Simulation summary

An O atom (in CHO2; bonded to C, and to In of the surface) of reacted HCOOH (split into CHO2 (on In and Zn) and H (on O)) on clean amorphous InGaZnO₄ surface (coverage 0.86 per nm²) was studied in PBEsol ΔSCF on r²SCAN+rVV10 geometries (remark: its lab check passed, but had no case like this; one small patch, and a learned potential made the glass; other products may be lower), where its O 1s core-level binding energy (CLBE, from the surface's pre-adsorption vacuum level, aligned to one measured peak) equals 538.16 eV and its O 1s relative binding energy (substrate line set to zero) equals 2.07 eV. the net deposition reaction TiI₄ (g) + 4 SiH₃N(CH₃)₂ (g) -> TiSi₂ (s) + 4 CH₃NCH₂ (g) + 2 SiI₂ (g) + 8 H₂ (g) was studied in RPBE//rev-vdW-DF2 (remark: this method missed its lab check, putting depositions too far uphill), where its reaction energy (electronic) equals 7.50 eV, its reaction free energy at 200 °C with each gas at 1 bar equals 1.02 eV, its reaction free energy at 300 °C with each gas at 1 bar equals -0.12 eV and its reaction free energy at 400 °C with each gas at 1 bar equals -1.27 eV. the surface reaction Al(CH₃)₃* + IrF₆* ⟶ Al(CH₃)₃F* + IrF₅* on the Al/Ir-terminated IrAl(110) slab was studied in harmonic transition-state theory on RPBE//rev-vdW-DF2 (remark: the barrier may be far too high, as the path may not begin at the reactant's lowest pose; only an estimate, as no saddle converged), where its log₁₀(k_−1/s⁻¹), reverse step, per site with θ = 1 for each reacting adsorbate, T = 300 °C equals -18.1. polar o-HfO₂ with 12.5% of the cations replaced by Pr and 3.12% of the O sites left vacant as compensation (stress-free, one quasi-random Hf28Pr4O62 cell) was studied in DFT (LDA) (remark: not checked against measurements; the polar phase is strongly distorted), where its a lattice parameter equals 5.174 Å, its cell length b equals 5.052 Å and its unit-cell dimension along the c axis equals 5.099 Å. the second intermediate in the aqueous cleavage of the Si-N bond of Si(OH)F2-NHSiH3 (a cluster model of silicon nitride) by HF (3 further explicit waters, etchant at 1 mol/L, associative path; at this point: adduct) was studied in ωB97M-V/SMD//B3LYP-D4, where its Si(central)–N(leaving) Wiberg index equals 0.43, its IAO charge on the central Si atom equals 2.01 e and its leaving N atom charge (IAO) equals -0.94 e. Within DFT (r2SCAN), the 13 O atoms (those within 4 Å of the defect) at an O vacancy (charge 0; the missing O was bonded to 2 Ga and 1 Zn; nearest metals Zn at 1.6 Å, Ga at 1.6 Å, Ga at 1.6 Å, Ga at 3.1 Å and Ga at 3.3 Å) in a-In–Ga–Zn–O with cation ratio In:Ga:Zn = 1:2:1 (remark: not checked against measurements; a learned potential made the glass) is found to have a site-averaged initial-state O 1s CLBE shift relative to the same sites without the defect of -0.07 eV. solid Sc(iPr-guan)3 (molecular crystal, space group P-1, 2 formula units per primitive cell) was studied in rev-vdW-DF2 (remark: this method missed its lab check on differences between like compounds; probably too high, as the crystal has no thermal expansion or disorder), where its entropy of sublimation at 298 K and 1 bar equals 244 J/(mol K). aqueous [Zn(H2NSO3)(H2O)5]⁺ (octahedral, singlet, ligand bound by 1 amide N; ligand, in any protonation state: sulfamate) was studied in ωB97M-V/SMD//B3LYP-D4 with no outer waters, where its Wiberg bond order from Zn to the ligand's amide N equals 0.13, its Zn–O_w Wiberg bond index (min) equals 0.11 and its maximum Zn–OH₂ Wiberg bond index equals 0.12.